- monoclinic HfO2, Cu_i center, net spin 1 μB at charge +2 and 0 μB at charge +1: HSE06 (remark: one vibration describes it poorly; such barriers missed their lab check, and real ones can be far lower) classical capture barrier from the configuration-coordinate curves (electron capture at charge +2) 2.07 eV, Marcus capture barrier (electron capture at charge +2) 0.37 eV